Simulation summary

Within collision-limit rate theory on PBE0-D3(BJ)//ωB97X-D3(BJ), the abstraction reaction Ta(CH3)3Cl2 + SiCl3 → Ta(CH3)3Cl + SiCl4 in the gas phase (remark: not checked against measurements; no saddle was found, and the real rate may be far lower; a second search found a slower path, over a saddle; strong spin-orbit coupling is left out) is found to have an upper limit to log₁₀ k at 100 °C (high-pressure limit, k in cm³ molecule⁻¹ s⁻¹) of -9.6, an upper limit to log₁₀ k at 200 °C (high-pressure limit, k in cm³ molecule⁻¹ s⁻¹) of -9.6, an upper limit to log₁₀ k at 300 °C (high-pressure limit, k in cm³ molecule⁻¹ s⁻¹) of -9.5 and an upper limit to log₁₀ k at 400 °C (high-pressure limit, k in cm³ molecule⁻¹ s⁻¹) of -9.5.
Within collision theory for hard spheres 5 Å across, the gas-phase ligand exchange PtHCl(CO)2 + BH3 → PtH2(CO)2 + BH2Cl (remark: not checked against measurements; no saddle was found, and the real rate may be far lower) is found to have an upper limit to log₁₀ k at 100 °C (high-pressure limit, k in cm³ molecule⁻¹ s⁻¹) of -9.2, an upper limit to log₁₀ k at 200 °C (high-pressure limit, k in cm³ molecule⁻¹ s⁻¹) of -9.2, an upper limit to log₁₀ k at 300 °C (high-pressure limit, k in cm³ molecule⁻¹ s⁻¹) of -9.1 and an upper limit to log₁₀ k at 400 °C (high-pressure limit, k in cm³ molecule⁻¹ s⁻¹) of -9.1.
the gas-phase oxidative addition Ir(MeCp) + SiHCl3 → IrH(SiCl3)(MeCp) was studied in collision theory for hard spheres 5 Å across (remark: not checked against measurements; no saddle was found, and the real rate may be far lower; needs a change of spin, so may be far slower; may be far slower at low pressure), where its log10 of the upper limit to the high-pressure rate constant (cm³ molecule⁻¹ s⁻¹) for the singlet pathway at 100 °C equals -9.6, its log10 of the upper limit to the high-pressure rate constant (cm³ molecule⁻¹ s⁻¹) for the singlet pathway at 200 °C equals -9.6, its log10 of the upper limit to the high-pressure rate constant (cm³ molecule⁻¹ s⁻¹) for the singlet pathway at 300 °C equals -9.5 and its log10 of the upper limit to the high-pressure rate constant (cm³ molecule⁻¹ s⁻¹) for the singlet pathway at 400 °C equals -9.5.
the gas-phase protolysis InCl3 + CH3CH2OH → In(CH3CH2O)Cl2 + HCl was studied in collision-limit rate theory on PW6B95-D3(BJ)//ωB97X-D3(BJ) (remark: the same calculation in ωB97M-V missed its lab check on rates; no saddle was found, and the real rate may be far lower), where its upper limit to log₁₀ k at 100 °C (high-pressure limit, k in cm³ molecule⁻¹ s⁻¹) equals -20.9, its upper limit to log₁₀ k at 200 °C (high-pressure limit, k in cm³ molecule⁻¹ s⁻¹) equals -18.6, its upper limit to log₁₀ k at 300 °C (high-pressure limit, k in cm³ molecule⁻¹ s⁻¹) equals -17.1 and its upper limit to log₁₀ k at 400 °C (high-pressure limit, k in cm³ molecule⁻¹ s⁻¹) equals -16.0.